- SnO2 (P42/mnm) heavily doped with Se to 1.1×10²¹ cm⁻³ (2.08% substitution of O), periodic array of neutral dopants, at the undoped r2SCAN lattice, site symmetry m, no spin-orbit coupling: TASK on r2SCAN geometries (remark: the same calculation in HSE06 missed its lab check; another form is close in energy, and other methods may prefer it; other states lie between the host-like edges) computed ΔE_g on doping (host-like band edges) 0.187 eV
- amorphous InGaZnO4 of low density (5.24 g/cm³), In atom (bonded to 4 O; 3.75 Å from the defect) at interstitial H (charge -1; as H on metal; nearest metals Zn at 1.6 Å, Zn at 1.7 Å, Ga at 2.7 Å, Zn at 3.1 Å and In at 3.1 Å): HSE06 on r2SCAN geometries (remark: such values missed their lab check, which had only other elements; a learned potential made the glass; usually not the lowest form at this charge) ¹¹⁵In quadrupole coupling C_Q (eQV_zz/h) 269 MHz
- the gas-phase reaction TiCl3(O2CH) → TiHCl3 + CO2: ωB97M(2)//PBE0-D3(BJ) (remark: not checked against measurements) reaction enthalpy at 298 K 131.7 kJ mol⁻¹
- α-quartz SiO2 (space group P3221), C on O's site next to Sn on Si's site, charge -1, spin 1/2, about C1 symmetry, nucleus: O with 2 Si at 1.60 to 1.64 Å, 2.81 Å from the atom with the most spin: PBEsol on HSE06 geometries isotropic hyperfine interaction with the oxygen-17 nucleus -6.87 MHz, anisotropic ¹⁷O hyperfine coupling constant b (A∥ = a + 2b) -6.21 MHz, C_Q(¹⁷O) -4.73 MHz, N↑ − N↓ in the atom's Voronoi cell 0.038 electrons
- metathesis reaction RuCl2(CO)3 + BH3 → RuHCl(CO)3 + BH2Cl in the gas phase: ωB97X-D3(BJ) interatomic distance R(Ru-H) of the newly created bond in the first product 1.54 angstrom, Mayer bond order of the first product's new ruthenium–hydrogen bond 0.92, net atomic charge of Ru in the first product by Hirshfeld partitioning 0.27 e
- gaseous AlBr2⁻, singlet, anion of: aluminium dibromide: ωB97X-D3(BJ) zero-point vibrational energy 0.041 eV
- Mo (space group Im-3m), step along [0-11] (that of faces tilted towards (100)) on the (211) surface, unreconstructed, one layer high, from the vicinal (12 5 5) surface with terraces 15.3 Å wide, for the Mo atom with 7 neighbours within 3.25 Å: DFT (PBEsol) outward displacement from the bulk position normal to the vicinal surface -0.22 angstrom, average relative bond-length change Δd/d_bulk -3.7 %, centre of the occupied d band (ε_d − E_F) -2.09 eV
- a-InGaO (In:Ga = 2:1), O atom (bonded to 1 In and 2 Ga at 1.83 to 2.17 Å), defect-free, quenched sample 1: HSE06 on r2SCAN geometries (remark: such values missed their lab check; a learned potential made the glass) ¹⁷O quadrupole coupling constant (C_Q) 6.06 MHz
- (-111) facet of monoclinic HfO2 hydroxylated to 2.3 terminal and 2.3 bridging OH sites per nm², band of the bend of OH bonded to two Hf (the lower in wavenumber of 2 such; 2 modes per cell) at the reacting site before the step OH* + EtSH → SEt* + H2O, 1.3 nm² cell: DFT (PBEsol) (remark: not checked against measurements) per-cell infrared absorption intensity for light polarized normal to the surface 44 km/mol
- NH2⁺ + SnCl(NH2)2 + 2e⁻ fragmentation channel of gas-phase SnCl(NH2)3 under electron impact: B2GP-PLYP-D3(BJ)//ωB97X-D3(BJ) (remark: not checked against measurements) thermochemical threshold E_th(0 K) 14.12 eV
- NiSi2 (space group Fm-3m), free-standing 1.26 nm thick (100) film, 9 atomic layers, both faces Si-terminated: PBEsol on rescaled r2SCAN geometries (remark: not checked against measurements) energy ΔE above the bulk crystal at T = 0 K with diamond-phase Si as the reservoir for atoms in excess of stoichiometry 0.191 eV/atom, surface energy per nominal area at 0 K (excess atoms referenced to diamond-cubic Si) 1.47 J m-2
- a-Y2O3 on a-SiO2, O atom (bonded to 1 Si at 1.59 Å and 1 Y at 2.17 Å with an angle of 139°; 0.5 Å into the amorphous SiO2 from the interface) in a stack: r2SCAN ΔSCF on HSE06 geometries (remark: atoms' shifts narrowly missed their lab check; one small model of the interface; includes this model's interface dipole) ΔE_B(O 1s) referenced to the average line position inside the a-Y2O3 layer 1.06 eV